DFT results

Q: What does PBEsol on r²SCAN+rVV10 geometries give for the 8-formula-unit perovskite BaZrO3 cell containing 1 Ga in place of Zr and 1 H on interstitial sites (lowest arrangement found, stress-free, space group Pm, pseudocubic axes a ≤ b ≤ c) (remark: not checked against measurements; its symmetry isn't settled)?
A: The average a-axis dynamical effective charge of hydrogen is 0.72 e, the average H Born charge Z* parallel to b is 0.37 e and the mean hydrogen Born dynamical charge along c is 0.82 e.